DFT results

Compound & Functional & Remark & Thermochemical threshold energy at 0 K [eV] \\
\hline
gas-phase ion-pair formation e⁻ + AlMe3(NHMe2) → AlMe3⁻ + HNMe2⁺ + e⁻ & ωB97M-V//ωB97X-D3(BJ) & not checked against measurements & 9.55 \\
gas-phase dissociative ionization e⁻ + BH2Ph → BHPh + H⁺ + 2 e⁻ & PBE0-D3(BJ)//ωB97X-D3(BJ) & not checked against measurements & 17.96 \\